First-principles data

hydroxylated α-Al₂O₃(1-102) with terminal and bridging OH densities of 4.1 and 4.1 nm⁻² respectively, ordered monolayer of the aminosilane C12H29NSi (O-H* + R-SiMe2(NMe2) → O-SiMe2R* + HNMe2, R = octyl) by rev-vdW-DF2 (remark: not checked against measurements; a small difference, which magnifies errors) => ΔE per added molecule (2.05 → 2.74 molecules/nm², ΔE < 0 favorable) -0.8 eV